{"formula": "RhPdAl2", "sg": "P4/mmm", "xc": "r²SCAN", "resistivity times mean free path along worst axis [×10⁻¹⁶ Ω m²]": 17.5}
{"formula": "YScTe", "sg": "P4/nmm", "xc": "r2SCAN+rVV10", "formation energy [eV per atom]": -1.06}
{"formula": "LiBiCdF6", "sg": "P-31c", "xc": "r²SCAN", "mean Bader charge (Li) [e]": 0.92, "mean Bader charge (Bi) [e]": 2.28, "mean Bader charge (Cd) [e]": 1.50, "mean Bader charge (F) [e]": -0.78}
{"formula": "CuNpCl6", "sg": "C2/m", "xc": "r2SCAN+rVV10", "magnetic moment [μB per atom]": 0.25}
{"formula": "La8NiIr3Au4", "sg": "R-3m", "case": "193Ir Mössbauer spectroscopy", "xc": "r²SCAN", "isomer shift against Ir metal (Ir) [mm/s]": 3.68}
{"formula": "ReBrCl3", "sg": "C2/m", "xc": "r2SCAN+rVV10", "volume [Å³ per atom]": 23.7}
{"formula": "Li3RaAs2", "sg": "C2/m", "xc": "HSE", "calculated least direct gap [eV]": 1.19, "calculated band gap with spin-orbit coupling [eV]": 0.78, "calculated least direct gap with spin-orbit coupling [eV]": 1.18}
{"formula": "Ca8ZnGa2", "sg": "C2/m", "xc": "r²SCAN", "absorption of a small sphere in water (400 to 700 nm) [μm²/μm³]": 30, "absorption of a small sphere in water (700 to 1350 nm) [μm²/μm³]": 6.3}
{"formula": "Sr2Au4Zn3Si", "sg": "P-4m2", "xc": "r²SCAN", "volume [Å³ per atom]": 20.9}
{"formula": "Fr2TiTe3O12", "sg": "R-3m", "xc": "r²SCAN", "mean Bader charge (Fr) [e]": 0.93, "mean Bader charge (Ti) [e]": 2.41, "mean Bader charge (Te) [e]": 3.50, "mean Bader charge (O) [e]": -1.23}
{"formula": "K4Np3VS8", "sg": "R-3m", "xc": "r2SCAN+rVV10", "magnetisation [T]": 0.40, "spin polarisation at Fermi level [%]": 100}
{"formula": "CaPtGe", "sg": "Imm2", "xc": "r²SCAN", "colour CIELAB (L*)": 81, "colour CIELAB (a*)": 0.00, "colour CIELAB (b*)": 15, "colour CIELAB (C*)": 15}